First-principles data

At the ωB97M-V/C-PCM//B3LYP-D4 with no outer waters and a literature proton hydration energy level, the reduction [Ni(NH3)4(H2O)2]³⁺ + e⁻ = [Ni(NH3)4(H2O)2]²⁺ in aqueous solution (remark: the same calculation in ωB97M-V/SMD missed its lab check) shows a standard reduction potential E° versus the standard hydrogen electrode of 2.46 V.
According to DD-PBE0 on HSE06 geometries, Li on Mg's site next to N on O's site in MgO (space group Fm-3m) (charge +3, spin 1/2, about Cs symmetry, nucleus: O with 6 Mg at 2.09 to 2.15 Å, 2.56 Å from the atom with the most spin) has a ¹⁷O hyperfine coupling (A_xx + A_yy + A_zz)/3 of -1.80 MHz, an axial component of the ¹⁷O hyperfine tensor, (A∥ − A_iso)/2 of -4.26 MHz, a ¹⁷O quadrupole coupling constant of 0.90 MHz and a site spin magnetisation (Voronoi-cell integration) of 0.022 electrons.